Calculated properties

amorphous In-Ga-Zn-O (In:Ga:Zn = 3:2:1), In atom (neighbours O at 2.11, 2.15, 2.17, 2.23 and 2.25 Å; H at 1.93 Å; nearest metal In at 3.09 Å; 1.93 Å from the defect) at an O vacancy holding one H (charge +1; as H on metal; the missing O was bonded to 2 In and 2 Ga; nearest metals Ga at 2.1 Å, In at 2.2 Å, In at 2.2 Å, Ga at 2.4 Å and In at 3.5 Å) by r2SCAN (remark: such values missed their lab check, which had only other elements; a learned potential made the glass) => C_Q(¹¹⁵In) 79 MHz, EFG tensor asymmetry 0.85
β-Si3N4, interstitial H, charge +1, C3 symmetry, local vibrational mode: the 2nd highest of 3, a bend or wag of H across its bond to N, 2-fold degenerate by r2SCAN => harmonic frequency 1384 cm^-1, harmonic vibrational frequency ω calculated with the smaller number of displacements used for comparing DFT functionals 1386 cm^-1
zinc-blende SiGe, Si vacancy, an ordered alloy, charge -1, spin 3/2, about Td symmetry, nucleus: Si with 4 Ge at 2.40 to 2.41 Å, 4.76 Å from the atom with the most spin, mean of 12 alike by r2SCAN on HSE06 geometries (remark: the isotropic part lacks core polarization) => ²⁹Si isotropic hyperfine coupling constant 0.97 MHz, ²⁹Si anisotropic hyperfine parameter b (with A∥ = a + 2b) -0.13 MHz
hexagonal TaN [P-6m2], vacancies created by randomly removing Ta atoms, 11.8 per 100 lattice sites, or 24% of the Ta sites by PBEsol (remark: a cell changed shape, which a film might not allow) => DOS at EF 0.26 states/(eV atom)
clean ruthenium (0001) surface, H2 adsorbed on a full inhibitor layer of methanesulfonic acid (bound by MeSO3H → CH3SO3* + ½ H2; 5.7 per nm²), 1.57 nm² cell by rev-vdW-DF2//r2SCAN+rVV10 (remark: r2SCAN+rVV10 missed its lab check on layers' densities and losses; the reference surface relaxed to a lower form) => adsorption energy of the intact molecule, negative when bound -0.61 eV
perovskite SrHfO3 with 1 Sr vacancy and 1 O vacancy in 8 formula units, lowest arrangement found, stress-free, space group Pm, pseudocubic axes a ≤ b ≤ c by LDA (remark: not checked against measurements; includes local shifts around the defects) => mean Hf polar displacement ⟨ua⟩ 0.015 angstrom, average b-axis polar displacement of hafnium atoms 0.031 angstrom, mean Hf polar displacement along the c axis 0.000 angstrom, polarization estimated from nominal ionic charges 5.9 μC/cm²
gaseous Ta(NtBu)Br3, name: tribromo(tert-butylimido)tantalum by ωB97M-V without VV10//ωB97X-D3(BJ) => net dipole moment 2.18 D
neutral S atom interacting with a neutral Nb atom in vacuum, lowest electronic state found, relative to the separate atoms by scalar-relativistic LDA (remark: not checked against measurements) => interaction energy at a separation of 1.1 Å 68.09 eV, interaction energy at a separation of 1.2 Å 42.39 eV, interaction energy at a separation of 1.3 Å 25.26 eV, interaction energy at a separation of 1.4 Å 13.75 eV, interaction energy at a separation of 1.5 Å 5.971 eV, interaction energy at a separation of 1.6 Å 0.786 eV
gas-phase reaction TeMe(SH) → TeMe + SH by a collision-limit estimate on ωB97M-V//PBE0-D3(BJ) (remark: not checked against measurements; spin-orbit coupling is treated only roughly) => log10 of the upper-bound first-order rate constant (s⁻¹) in the high-pressure limit at 200 °C -7.1, log10 of the upper-bound first-order rate constant (s⁻¹) in the high-pressure limit at 300 °C -2.9, log10 of the upper-bound first-order rate constant (s⁻¹) in the high-pressure limit at 400 °C 0.0
HCl adsorbed on bare anatase TiO2(001), coverage 0.78 per nm², reacted: split into Cl (on Ti) and H (on O), 1 Cl-H bond opened by rev-vdW-DF2//r2SCAN+rVV10 (remark: not checked against measurements; the real surface's reconstruction is left out; other products may be lower) => adsorption energy with surface reaction, referenced to the gas-phase molecule (exothermic negative) -2.04 eV
Ge(110) covered with hydrogen except at the reacting site, band of the Ge-H stretch of GeH bonded to three Ge (3 modes per cell) at the reacting site after the step H2S(g) → SH* + H* (at two bonded surface atoms (bare Ge and bare Ge)), 1.4 nm² cell by rev-vdW-DF2 (remark: not checked against measurements; the product may have lower forms) => surface-normal component of the infrared intensity per cell 32 km/mol
Mo(PF3)3 adsorbed on Mo/N-terminated β-Mo2N(001) by rev-vdW-DF2 (remark: this method missed its lab check) => formation energy (reference phases: Mo(s), HF(g), PH3(g), H2(g)) -7.14 eV
single interstitial Rh atom in a-W2N, relaxed from the largest voids, mean over sites by r2SCAN (remark: not checked against measurements; a learned potential made the glass; the glass settled further at some sites) => formation energy in the Rh-rich limit (bulk Rh reference) -0.21 eV
O-vacancy defect near the interface of an amorphous HfO2 film on amorphous InGaZn4O7, 4.0 Å into the amorphous InGaZn4O7 from interface 2, at a site bonded to 1 Ga + 2 Zn by HSE06 (remark: one site in one model; one charge is only metastable; the glass itself may hold the carrier; includes a wider rearrangement of the stack; not converged with the cell's size; a lower structure may be missing; this method missed its lab check) => (+2/0) charge transition level above the VBM of amorphous HfO2 2.73 eV, separation between the amorphous HfO2 conduction-band edge and the +2/0 trap level, EC − Et 2.82 eV
InGaZnO4 (amorphous, low density, 5.53 g/cm³), O atom (neighbours Ga at 1.84 Å (which has 3 O), Zn at 2.07 Å (4 O), Zn at 2.12 Å (4 O), In at 2.18 Å (6 O); 2.47 Å from the defect) at an O vacancy (charge +1; the missing O was bonded to 2 In, 1 Ga and 1 Zn; nearest metals Ga at 1.7 Å, Zn at 2.0 Å, In at 2.5 Å, In at 2.9 Å and Ga at 3.2 Å) by r2SCAN (remark: a learned potential made the glass; this form is never the stable one in HSE06) => integrated s spin density within the atom's PAW sphere 0.005 electrons, p-projected spin density integrated over the atomic PAW sphere 0.054 electrons
a shorted capacitor of polar (Pca21) Hf0.5Zr0.5O2 (001) between Mo(110) electrodes, 8 cation planes thick, ordered alloy, bcc Mo strained to fit the film, abrupt single-domain model, polarization counted from cubic fluorite, with 1/2 O removed and 1/2 N added for each outermost cation at its top interface, polarized away from the top interface, at the interface that the polarization points away from by r2SCAN+rVV10 (remark: not checked against measurements) => areal density of Zr(film)–Mo(electrode) contacts 15.1 per nm², minimum Zr(film)–Mo(electrode) interatomic distance d_min 2.88 angstrom, average Zr(film)–Mo(electrode) bond length 3.51 angstrom, areal density of Hf(film)–Mo(electrode) contacts 11.4 per nm², minimum Hf(film)–Mo(electrode) interatomic distance d_min 2.98 angstrom, average Hf(film)–Mo(electrode) bond length 3.31 angstrom